DFT results

- otherwise H-terminated Si(001)-(2×1) with rebonded SB steps, reaction Ge2H6(g) → GeH3* + GeH3* (dissociative adsorption) at the two atoms of the upper terrace's last dimer (bare Si and bare Si), periodic surface cell, 4.73 nm²: HSE06-D3(BJ)//r²SCAN+rVV10 (remark: r2SCAN+rVV10 missed its lab check on barriers; other bonds change too; the product isn't quite the equation's) reverse activation energy 1.42 eV
- hydroxylated (101) surface of α-cristobalite SiO2, 4.9 OH nm⁻², all single silanols, reaction O-SiMe3* + SiH2Cl2 → O-SiH2Cl* + SiMe3Cl (inhibitor's displacement; following O-H* + SiMe3(NMe2) → O-SiMe3* + HNMe2; the grafted Si is bonded to one O of the surface), periodic surface cell, 1.63 nm²: RPBE//r²SCAN+rVV10 (remark: not checked against measurements; other bonds change too) E_b,rev referenced to the adsorbed products 2.64 eV